DFT results

* Sr2Ru2GeN [Immm]: DFT-r2SCAN modulus of rigidity 37.0 GPa, elastic modulus 97.9 GPa, transverse contraction ratio 0.32, crystallographic density Dx 6.11 g cm⁻³, bulk modulus under hydrostatic loading 82.4 GPa, universal anisotropy 2.8
* HoCuS2 [Pnma]: DFT-r2SCAN modulus of rigidity 33.9 GPa, elastic modulus 89.0 GPa, transverse contraction ratio 0.31, crystallographic density Dx 5.96 g cm⁻³, bulk modulus under hydrostatic loading 79.5 GPa, universal anisotropy 0.34
* Ba8Mn8O23 [Amm2]: r2SCAN+U modulus of rigidity 45.8 GPa, elastic modulus 119 GPa, transverse contraction ratio 0.30, crystallographic density Dx 5.91 g cm⁻³, bulk modulus under hydrostatic loading 99.1 GPa, universal anisotropy 1.8
* LaRh3Ge2 [P6/mmm]: DFT-r2SCAN modulus of rigidity 87.4 GPa, elastic modulus 222 GPa, transverse contraction ratio 0.27, crystallographic density Dx 9.38 g cm⁻³, bulk modulus under hydrostatic loading 162 GPa, universal anisotropy 0.07
* Cs2Al2O(PO4)2 [P-1]: DFT-r2SCAN modulus of rigidity 20.1 GPa, elastic modulus 49.9 GPa, transverse contraction ratio 0.24, crystallographic density Dx 3.48 g cm⁻³, bulk modulus under hydrostatic loading 29.8 GPa, universal anisotropy 1.8 [experiment: Cs2Al2O(PO4)2 (triclinic): density = 3.502 g/cm³ (single crystal, calculated from X-ray cell)]
* C8H9BrOS [P-1]: r2SCAN+rVV10 modulus of rigidity 5.5 GPa, elastic modulus 14.3 GPa, transverse contraction ratio 0.30, crystallographic density Dx 1.92 g cm⁻³, bulk modulus under hydrostatic loading 11.6 GPa, universal anisotropy 2.5
* Ba2LaAlSe5 [Cmc21]: r2SCAN+rVV10 modulus of rigidity 19.9 GPa, elastic modulus 51.1 GPa, transverse contraction ratio 0.28, crystallographic density Dx 5.08 g cm⁻³, bulk modulus under hydrostatic loading 38.3 GPa, universal anisotropy 0.88
* ScMgZrZn [P4mm]: DFT-r2SCAN modulus of rigidity 37.1 GPa, elastic modulus 94.8 GPa, transverse contraction ratio 0.28, crystallographic density Dx 4.57 g cm⁻³, bulk modulus under hydrostatic loading 70.8 GPa, universal anisotropy 3.6
* AlGeS [R-3m]: r2SCAN+rVV10 modulus of rigidity 26.0 GPa, elastic modulus 64.6 GPa, transverse contraction ratio 0.24, crystallographic density Dx 3.29 g cm⁻³, bulk modulus under hydrostatic loading 35.5 GPa, universal anisotropy 2.1
* La2Pt8Ge [Amm2]: DFT-r2SCAN modulus of rigidity 58.0 GPa, elastic modulus 156 GPa, transverse contraction ratio 0.35, crystallographic density Dx 15.2 g cm⁻³, bulk modulus under hydrostatic loading 171 GPa, universal anisotropy 0.18
* Mo2S3 [P21/m]: DFT-r2SCAN modulus of rigidity 65.4 GPa, elastic modulus 162 GPa, transverse contraction ratio 0.24, crystallographic density Dx 5.73 g cm⁻³, bulk modulus under hydrostatic loading 103 GPa, universal anisotropy 0.39 [experiment: density = 5.91 g/cm³ (monoclinic)]
* CrTi2O5 [P-1]: r2SCAN+U modulus of rigidity 93.0 GPa, elastic modulus 242 GPa, transverse contraction ratio 0.30, crystallographic density Dx 4.48 g cm⁻³, bulk modulus under hydrostatic loading 203 GPa, universal anisotropy 0.27